Simulation summary

compound & system & theory & remark & result \\
\hline
the aqueous oxidation of the In-As bond of In(OH)2(H2O)-AsH2 (a cluster model of InAs) by Cl2 & 3 further explicit waters, etchant at 1 mol/L, multistep oxidation & LC-ωPBE-D3(BJ)/SMD//B3LYP-D4 & this method missed its lab check; includes the metal's uptake of water; the metal may hold too few waters & Gibbs energy of the first intermediate relative to the separated reactants (with the bond whole and a new group other than water on the metal after the oxidant has split, 25 °C) -269.6 kJ/mol; Gibbs energy of the second intermediate relative to the separated reactants (with the bond whole and a new group other than water on the metal after the oxidant has split, 25 °C) -263.2 kJ/mol \\
scission of the Sn-O bond of Sn(OH)3-OZn(OH)(H2O)2 by H3PO4 in aqueous medium, with Sn(OH)3-OZn(OH)(H2O)2 a cluster model of an oxide of In, Ga, Zn or Sn such as IGZO or ITO & 3 further explicit waters, etchant at 1 mol/L, a path on which the metal first binds the new group & LC-ωPBE-D3(BJ)/SMD//B3LYP-D4 & this method missed its lab check; includes the metal's uptake of water; the metal may hold too few waters; forms with a further bridge, which can be much lower, were left out & Gibbs energy of the first intermediate relative to the separated reactants (with the bond whole and a new group other than water on the metal, 25 °C) -160.7 kJ/mol; Gibbs energy of the second intermediate relative to the separated reactants (with the bond whole and a new group other than water on the metal, 25 °C) -126.8 kJ/mol; Gibbs energy of the third transition state relative to the separated reactants (Sn-O breaks, 25 °C) -113.6 kJ/mol; Gibbs energy of the product complex relative to the separated reactants (25 °C) -136.9 kJ/mol \\
Ga-P bond breaking by HF(aq) in GaP modeled as a Ga(OH)2(H2O)-PH2 cluster & 4 further explicit waters, etchant at 1 mol/L, a path on which the metal first binds the new group & ωB97M-V/SMD//B3LYP-D4 & this method missed its lab check; includes the metal's uptake of water; the metal may hold too few waters & Gibbs energy of the first intermediate relative to the separated reactants (with the bond whole and no new group other than water on the metal, 25 °C) 2.7 kJ/mol \\
the aqueous cleavage of the B-N bond of B(OH)2-NHBH2 (a cluster model of boron nitride) by water & 3 further explicit waters, in pure water, associative path & ωB97M-V/SMD//B3LYP-D4 & this method missed its lab check; a structure keeps a stray imaginary mode & Gibbs energy of the first intermediate relative to the separated reactants (adduct, 25 °C) 43.3 kJ/mol \\